Calculated properties

We ran hybrid DFT (HSE06) on Cs2WO4 (Pnma) and found that its theoretical band gap is 6.40 eV.